First-principles data

With rev-vdW-DF2, we obtain for SiH2 on Ir(100) a shortest bond from adsorbate Si to surface Ir of 2.39 Å and a Si-H bond length within the adsorbate of 1.50 Å.